First-principles data

r2SCAN predicts that the neutral v_Sc defect in ScNiAl (P31m) (27-atom cell, from the pure elements) has an E_f of 3.4 eV.
PET-OMat-S (machine-learned potential) predicts that the Ta_Zr defect (7-fold site) in Zr5Ge4 (P63/mcm) (1 in 20) has a ΔE_sub of 1.1 eV.
rMS-RPBEl predicts that the (100) face of Lu2Au2In (P4/mbm) (3.9 Å film) (remark: doubtful) has a density of states within about 0.2 eV of the Fermi energy of 0.740 states/eV per atom.
HSE06 predicts that the (11-20) face of CsRbHCl (R3m) (4.5 Å film) has an ionization potential (IP) of 4.4 eV.
HSE06+D3(BJ) predicts that the neutral O_i defect in Ge3As2P (C2/m) (36-atom cell) has a theoretical widest band gap in the vicinity of the Fermi level of 1.172 eV and a theoretical energy gap between occupied and unoccupied states of 1.172 eV.
PBEsol gives Nb2CrRu (P4/mmm) an atomic volume of 15 Å³/atom.
r²SCAN+SOC gives the (110) face of TaMoN (P4/nmm) (10.8 Å film) a density of states within about 0.2 eV of the Fermi energy of 0.351 states/eV per atom.
HSE06 gives the (110) face of BaPdP (I41md) (12.4 Å film) a vacuum work function of 3.0 eV.
r2SCAN gives the Bi_Sb defect in Ti6InSb2 (P-62m) (25% Bi) a density of states within about 0.4 eV of the Fermi energy of 0.720 states/eV per atom.
LDA predicts that Sr2Ni3 (Cmce) has an atomic volume of 18 Å³/atom.
HSE06 gives the Zn_Mg defect in MgIn2SnAs4 (I-42m) (1 in 4) (remark: doubtful: it includes the strain energy of another functional's geometry) a ΔE_sub of 0.6 eV.
PBEsol gives Sn substituting for Al (site 1 of 2) in InGaAl2S6 (R3) (1 in 6) (remark: doubtful) a M_tot per cell of 0.248 Bohr magnetons and a largest local magnetic moment (spin contribution) of 0.046 Bohr magnetons.
WC gives the (010) face of Hg2ZnS3 (Cmc21) (3.5 Å film) a theoretical band gap of 1.4 eV.
HSE06 predicts that Y6In2NO (Fm-3m) has a ν_VRH of 0.209.
HSE06 gives the (101) face of Fe2Ir3Zn (P4/mmm) (7.8 Å film) a theoretical band gap of 0.0 eV.
PBEsol gives Ti3Rh2In3 (P-62m) a density of states within about 0.4 eV of the Fermi energy of 0.688 states/eV per atom.
vdW-DF-cx predicts that the neutral v_Na defect in CsNaSe (P4/nmm) (24-atom cell, from the pure elements) (remark: doubtful: it includes the strain energy of another functional's geometry) has an E_f of 2.7 eV.
AK13 predicts that CaGaBSnO6 (R3) has an ε_∞ (isotropic average) of 3.149, a polarization-averaged long-wavelength refractive index of 1.775 and a refractive index difference n_e − n_o of -0.149.
r2SCAN predicts that the Fe_Co defect in HfCo6Si6 (P6/mmm) (5.56% Fe) (remark: doubtful: the cells may differ in a second way, such as a distortion that only some of them made, so their differences needn't come from the stated change) has a unit-cell parameter a of 4.842 Å, a c lattice constant of 7.496 Å, a ⟨d_NN⟩ (dopant site, 10-fold coordination) of 2.421 Å and a volumetric strain based on volume per atom of 0.162 %.
r²SCAN+rVV10 predicts that Co substituting for Ru in NaBa3RuO6 (R-3c) (1 in 4) (remark: not the ground state) has a M_tot per cell of 11 Bohr magnetons and a largest local magnetic moment (spin contribution) of 1.758 Bohr magnetons.
HSE06@PBE predicts that ordered Mg0.5Zn0.5Ge0.5Si0.5O3 (Cc) has a theoretical band gap of 5.2 eV.
PET-OMat-S (machine-learned potential) gives SrMgGa4 (P-6m2) a lowest ω_opt(Γ) (< 0 if imaginary) of 51.73 cm-1.
HSE06+D3(BJ) gives HfTi4Te10 (P-3m1) a density of states within about 0.4 eV of the Fermi energy of 0.316 states/eV per atom.
PET-MAD-S 1.6 (machine-learned potential) gives the neutral Li_i defect in Ra2ZnTeO6 (Fm-3m) (30-atom cell, from the pure elements) an E_f of 1.3 eV.
HSE12s predicts that Sc2Co2Si (C2/c) has a theoretical band gap of 0.0 eV.
HLE16 gives the (010) face of disilver selenide (Ag2Se) (Pnma) (7.2 Å film) an ionization potential (IP) of 6.0 eV.
SevenNet-l3i5 (machine-learned potential) gives SnGe3Si3C (Pm) a bulk modulus K of 74 GPa.
HSE06 gives the (11-20) surface of In4PAsSb2 (P3m1) (6.6 Å film) an electron affinity (EA) of 4.0 eV.
MACE-MPA-0 (machine-learned potential) predicts that YScTaNbO8 (P2) has an atomic volume of 13 Å³/atom.
r²SCAN+rVV10 gives the Fe_Ti defect in 1T-titanium disulphide (11.1% Fe) (remark: doubtful: the moment doesn't fit the electron count, so bands are partly filled on this k-mesh) a theoretical energy gap between occupied and unoccupied states of 0.000 eV.
r²SCAN+D4 gives Cu5Al (P-62m) a theoretical band gap of 0.0 eV.
LDA predicts that Fe substituting for Cr in HfCrN (P4/nmm) (1 in 8) has a density of states within about 0.4 eV of the Fermi energy of 0.584 states/eV per atom, a M_tot per cell of 0.051 Bohr magnetons and a largest local magnetic moment (spin contribution) of 0.023 Bohr magnetons.